DFT results

According to r2SCAN-L, the point defect V_Pt^× (next to 2 Si) in Y2Pt5Si2 (P4/mmm, no. 123) (36-atom simulation cell, with respect to the elemental phases) (remark: doubtful: it includes the strain energy of another functional's geometry) has an energy of formation of 1.6 eV.

According to PET-OMat-S (machine-learned potential), the point defect Se_i^× in Y6GeP2Se3 (P-1, no. 2) (36-atom simulation cell, with respect to the elemental phases) has an energy of formation of 2.3 eV.

According to DFT (r2SCAN), the point defect Se_Ga^× in ZrGaSe (P4/nmm, no. 129) (24-atom simulation cell, with respect to the elemental phases) has an energy of formation of -1.4 eV.

At the MACE-MPA-0 (machine-learned potential) level, the point defect V_Ce^× (17-fold site) in Ce5Fe2B6 (R-3m, no. 166) (52-atom simulation cell, with respect to the elemental phases) (remark: doubtful: it relaxed to a cell whose proportions differ from the given one's by over 8%) shows an energy of formation of 2.1 eV.

At the r2SCAN+D3(BJ) level, the point defect Zn_Sn^× in Cu2ZnSnO4 (C2/m, no. 12) (32-atom simulation cell, with respect to the elemental phases) shows an energy of formation of 1.7 eV.

According to hybrid DFT (HSE06), a neutral Zn vacancy in LaAuZnAs2 (P3m1) (45-atom cell, from the pure elements) (remark: doubtful: it includes the strain energy of another functional's geometry) has an energy of formation of 1.2 eV.

At the DFT-PBEsol level, the point defect V_Al^× (next to 5 As) in GaAl5N3As3 (P1, no. 1) (24-atom simulation cell, with respect to the elemental phases) shows an energy of formation of 0.2 eV.

According to DFT (r2SCAN), the point defect V_Co^× in CoIn6 (P4/mmm, no. 123) (28-atom supercell, In-rich conditions) has an energy of formation of 0.1 eV.

According to DFT (LDA), the point defect V_In^× (site 2 of 2) in In3AlAs4 (Amm2, no. 38) (32-atom simulation cell, with respect to the elemental phases) (remark: doubtful: it includes the strain energy of another functional's geometry) has an energy of formation of 3.4 eV.

According to DFT (r2SCAN), a neutral N vacancy (site 1 of 8) in In3GaAl4N8 (Pm) (32-atom cell, from the pure elements) has an energy of formation of 4.9 eV.

At the vdW-DF-C09 level, a neutral In vacancy (6-fold site) in In3Au3PdSn2 (P3m1) (36-atom cell, from the pure elements) (remark: doubtful: it includes the strain energy of another functional's geometry) shows an energy of formation of 1.1 eV.

At the SevenNet-0 (machine-learned potential) level, the point defect V_Sc^× (next to 4 Cu, 3 Ru, 6 Sc and 1 Zn) in Sc4RuCu2Zn (R-3m, no. 166) (32-atom simulation cell, with respect to the elemental phases) shows an energy of formation of 2.2 eV.

According to DFT (r2SCAN), the point defect V_Sn^× (site 1 of 2) in Au4CuInSn6 (R3, no. 146) (24-atom simulation cell, with respect to the elemental phases) has an energy of formation of 0.1 eV.

According to DFT (r2SCAN), the point defect V_Nb^× in a sheet of NbSn2S6 (36-atom simulation cell, with respect to the elemental phases) has an energy of formation of 7.4 eV.

At the r2SCAN+SOC level, a neutral Te-on-Y antisite (11-fold site) in Y6AlTe2 (P-62m) (27-atom cell, from the pure elements) (remark: doubtful: it includes the strain energy of another functional's geometry) shows an energy of formation of -1.6 eV.

According to DFT-PBEsol, the point defect V_Sn^× in CaCuSn (Pnma, no. 62) (24-atom simulation cell, with respect to the elemental phases) has an energy of formation of 2.3 eV.